rev-vdW-DF2 + harmonic transition-state theory run on outward diffusion of N at the Si/Ti-terminated TiSi(210) surface, axes b < c < a, the most weakly bound atom of an adsorbed layer of 10.3 N atoms/nm² (10 per cell), with the others left on the surface, from its most stable site 2.15 to 4.3 Å deep to that up to 2.15 Å deep (remark: not checked against measurements; the layer reconstructs the surface, and other reconstructions may be lower) finished: log₁₀ k (T = 200 °C, k in s⁻¹) = -0.2, log₁₀ k (T = 300 °C, k in s⁻¹) = 2.1, log₁₀ k (T = 400 °C, k in s⁻¹) = 3.7
transition-state theory on r2SCAN+rVV10 run on hydrogenated amorphous silicon carbide (SiC:H) with 42% H (modelled as Si40C44H60), reaction Si-Si + H2S → Si-SH + H-Si of one molecule with one Si-Si bond, at one 2.31 Å bond picked as typical, with the attacked Si bonded to 1 H, 2 C and 1 Si, and the leaving Si to 2 C and 2 Si at angles of 103°, 113° and 114° to the bond (remark: not checked against measurements; the glass is a bond-switching model; other bonds change too; may be several orders of magnitude too high; no tunnelling or back reaction) finished: common logarithm of the rate constant in s⁻¹ at T = 25 °C, given a molecule neighboring the bond = -22.9, log10(r/s⁻¹) for the per-bond rate r at 25 °C and an equilibrium gas pressure of 1 bar = -37.1
rev-vdW-DF2 + harmonic transition-state theory run on nitrogen in-diffusion at Nb(110), N areal density 1.6 nm⁻², from the energetically preferred site in the top 2.15 Å to that 2.15–4.3 Å below the surface (remark: this method missed its lab check) finished: log₁₀ k (T = 200 °C, k in s⁻¹) = -3.3, log₁₀ k (T = 300 °C, k in s⁻¹) = -0.4, log₁₀ k (T = 400 °C, k in s⁻¹) = 1.6
BEEF-vdW + harmonic transition-state theory on rescaled rev-vdW-DF2 geometries and vibrations run on near-surface diffusion of B deeper into Co/Si-terminated CoSi2(110), 1.2 B atoms per nm², from the lowest-energy adsorption site to the lowest-energy subsurface site at depth ≤ 2.15 Å (remark: not checked against measurements) finished: log₁₀ k (T = 200 °C, k in s⁻¹) = 8.9, log₁₀ k (T = 300 °C, k in s⁻¹) = 9.6, log₁₀ k (T = 400 °C, k in s⁻¹) = 10.2
transition-state theory on r2SCAN+rVV10 run on amorphous SnO2, reaction Sn-O + H2O → Sn-OH + H-O of one molecule with one Sn-O bond, at one 2.05 Å bond picked as typical, with the attacked Sn bonded to 6 O, and the leaving O to 3 Sn at angles of 102° and 130° to the bond (remark: not checked against measurements; a learned potential made the glass; other bonds change too; the search is unsure in glasses with a metal; includes the molecule's move from another atom, where it may react more easily; the attacked bond doesn't fully break; no tunnelling or back reaction) finished: common logarithm of the rate constant in s⁻¹ at T = 400 °C, given a molecule neighboring the bond = 12.5, common logarithm of the rate constant in s⁻¹ at T = 900 °C, given a molecule neighboring the bond = 12.8
rev-vdW-DF2 + harmonic transition-state theory run on oxygen in-diffusion at the stepped Ru(10-15) surface, O overlayer of areal density 14.8 nm⁻² (15 atoms per cell), most weakly held atom penetrating from its optimal site on the surface to its optimal site no more than 2.15 Å beneath it, remainder left adsorbed (remark: not checked against measurements; the highest saddle may be that of a move along the surface) finished: log₁₀ k (T = 200 °C, k in s⁻¹) = -11.9, log₁₀ k (T = 300 °C, k in s⁻¹) = -7.5, log₁₀ k (T = 400 °C, k in s⁻¹) = -4.4
r2SCAN+rVV10 + harmonic transition-state theory on rescaled rev-vdW-DF2 geometries and vibrations run on B diffusion toward the bulk at the Si-terminated PtSi(011) surface, axis order b < a < c, 1.3 nm⁻² of B, most stable site (depth ≤ 2.37 Å) to most stable site (depth 2.37–4.73 Å) (remark: not checked against measurements; a host atom moved far off its site) finished: log₁₀ k (T = 200 °C, k in s⁻¹) = -2.0, log₁₀ k (T = 300 °C, k in s⁻¹) = 0.6, log₁₀ k (T = 400 °C, k in s⁻¹) = 2.5
RPBE + harmonic transition-state theory on rescaled rev-vdW-DF2 geometries and vibrations run on inward diffusion of H at the Mo/Si-terminated tetragonal MoSi2(110) surface, hydrogen coverage 1.9 nm⁻², from the most favorable site at most 2.15 Å beneath the surface to the most favorable one 2.15–4.3 Å beneath it, neglecting quantum tunneling (remark: not checked against measurements) finished: log₁₀ k (T = 200 °C, k in s⁻¹) = 6.7, log₁₀ k (T = 300 °C, k in s⁻¹) = 7.8, log₁₀ k (T = 400 °C, k in s⁻¹) = 8.6
RPBE + harmonic transition-state theory on rescaled rev-vdW-DF2 geometries and vibrations run on fluorine in-diffusion at W(100), 1.2 F atoms per nm², from the lowest-energy adsorption site to the lowest-energy subsurface site at depth ≤ 2.15 Å (remark: not checked against measurements) finished: log₁₀ k (T = 200 °C, k in s⁻¹) = -64.4, log₁₀ k (T = 300 °C, k in s⁻¹) = -51.1, log₁₀ k (T = 400 °C, k in s⁻¹) = -41.8
transition-state theory on r2SCAN+rVV10 run on amorphous MgAl2O4, reaction Al-O + HF → Al-F + H-O of one molecule with one Al-O bond, at one 1.76 Å bond picked for a low transition state, with the attacked Al bonded to 4 O, and the leaving O to 2 Al and 1 Mg at angles of 109° and 151° to the bond (remark: not checked against measurements; a learned potential made the glass; other bonds change too; the search is unsure in glasses with a metal; includes the molecule's move from another atom, where it may react more easily; rough, as the saddle's unstable mode wasn't resolved; the attacked bond doesn't fully break; a higher saddle may lie on the way; no tunnelling or back reaction) finished: common logarithm of the rate constant in s⁻¹ at T = 400 °C, given a molecule neighboring the bond = 11.7, common logarithm of the rate constant in s⁻¹ at T = 900 °C, given a molecule neighboring the bond = 12.1
BEEF-vdW + harmonic transition-state theory on rescaled rev-vdW-DF2 geometries and vibrations run on near-surface diffusion of Cl deeper into Co/Si-terminated CoSi(100), areal density 1.3 Cl nm⁻², inward hop from the lowest-energy on-surface site to the lowest-energy site between 2.15 and 4.3 Å deep (remark: not checked against measurements; a lower route may have been missed; the saddle leads to a state with a displaced host atom) finished: log₁₀ k (T = 200 °C, k in s⁻¹) = -93.9, log₁₀ k (T = 300 °C, k in s⁻¹) = -75.4, log₁₀ k (T = 400 °C, k in s⁻¹) = -62.5
BEEF-vdW + harmonic transition-state theory on rescaled rev-vdW-DF2 geometries and vibrations run on outward diffusive transport of B at the mixed Al–Ru termination of RuAl(110), 1.3 × 10¹⁴ B atoms/cm², migration from the most favorable site 2.15–4.3 Å deep to the most favorable one no deeper than 2.15 Å (remark: not checked against measurements) finished: log₁₀ k (T = 200 °C, k in s⁻¹) = 3.7, log₁₀ k (T = 300 °C, k in s⁻¹) = 5.3, log₁₀ k (T = 400 °C, k in s⁻¹) = 6.5